Compound & Symmetry & System & Method & Remark & Formation enthalpy [eV atom⁻¹] & measured \\
\hline
ZrMoS4 & C2/m & - & DFT-LDA & doubtful: it includes the strain energy of another functional's geometry & -1.16 & - \\
Co6N & P-31m & spins ferromagnetic & GGA-PBEsol & - & 0.02 & - \\
RuAl2 & Pnma & - & optB88-vdW & - & -0.59 & - \\
barium orthostannate & Fddd & - & AM05 & doubtful: it includes the strain energy of another functional's geometry & -2.26 & - \\
Si3C2Ge & Cm & - & DFT-LDA & doubtful: it includes the strain energy of another functional's geometry & 0.18 & - \\
HgS & P42/mnm & - & PET-OMat-S (machine-learned potential) & - & -0.11 & HgS (α (cinnabar), P3121): formation enthalpy = -58.2 kJ/mol (298 K) \\
Mg5OSe4 & Immm & - & HSE & - & -1.49 & - \\
MgMnRu4Ga2 & Immm & - & OFR2 & doubtful: it includes the strain energy of another functional's geometry & -0.18 & - \\